Calculated properties

r2SCAN+rVV10 predicts that a surface Ti atom (bonded to 5 N, and to N of the adsorbate; 0.2 Å above the adsorbate-free surface's top heavy atom) beside the adsorbed product of the step Zr(NMe2)4 → Zr(NMe2)3* + NMe2* on bare TiN(100) surface (coverage 0.86 per nm²) (remark: the program warned about the relaxation's electronic state; the product may have lower forms) has a shortest Ti–N bond length of 2.12 Å, a maximum Ti–N bond length of 2.30 Å and a distance from surface Ti to the bonded N atom of the adsorbate of 1.99 Å.